r2SCAN predicts that Ga₃AuLa (I4mm) has a colour parameter L* of 81, a CIELAB red-green coordinate a* of 1, a b* value of 3 and a chroma (C*ab) of 4.